At the DFT-r2SCAN level, VZrCN (space group No. 160) (remark: without LO-TO splitting) shows a top optical phonon of 663 cm-1.
At the DFT-PBEsol level, NbVB2 (space group Pmc21) (remark: without LO-TO splitting) shows a top optical phonon of 742 cm-1.
According to DFT (LDA), SeTe2 (space group No. 1) (under biaxial strain of -1% in the (001) plane) (remark: without LO-TO splitting) has a top optical phonon of 162 cm-1.
At the DFT (LDA) level, Na2Rh (space group No. 225) (remark: doubtful; without LO-TO splitting) shows a top optical phonon of 180 cm-1.
According to DFT-r2SCAN, strontium aluminate (space group No. 5) (+1.5% equibiaxial strain in (010), other strain components zero) (remark: without LO-TO splitting) has a top optical phonon of 909 cm-1.
At the DFT-r2SCAN level, CsZnAlF6 (space group P312) (remark: without LO-TO splitting) shows a top optical phonon of 587 cm-1.
At the DFT-r2SCAN level, RbLiCl2 (space group P4/nmm) (+1.6% uniaxial strain along [001]) (remark: without LO-TO splitting) shows a top optical phonon of 385 cm-1.
According to DFT-r2SCAN, barium hexafluorogermanate (space group No. 225) (fixed BaSnF6 cell) (remark: without LO-TO splitting) has a top optical phonon of 594 cm-1.
According to DFT-PBEsol, Ba3Ti2O7 (space group No. 42) (ε_[010] = -2.25%, uniaxial) (remark: without LO-TO splitting) has a top optical phonon of 654 cm-1.
According to DFT-HSE06, Ag4Zn (space group No. 71) (remark: without LO-TO splitting) has a top optical phonon of 151 cm-1.
At the PET-MAD-S 1.6 (machine-learned potential) level, Mg6SnAl (space group No. 123) (remark: without LO-TO splitting) shows a top optical phonon of 266 cm-1.
At the LC-ωPBE level, Ga4PAs2Sb (space group No. 82) (ε_[110] = -1%, uniaxial) (remark: without LO-TO splitting) shows a top optical phonon of 383 cm-1.
According to BLYP, AgGa3As2S2 (space group No. 115) (fixed AgGa3As2Se2 cell) (remark: without LO-TO splitting) has a top optical phonon of 273 cm-1.
According to DFT-HSE06, InAl2AsSb2 (space group P3m1) (on the lattice of InGa2AsSb2) (remark: without LO-TO splitting) has a top optical phonon of 335 cm-1.
At the DFT-PBEsol level, FePtPdNi5 (space group P4/mmm) (remark: without LO-TO splitting) shows a top optical phonon of 286 cm-1.
At the DFT-r2SCAN level, BaBi2Al2O7 (space group No. 155) (under biaxial strain of -0.75% in the (0001) plane) (remark: without LO-TO splitting) shows a top optical phonon of 934 cm-1.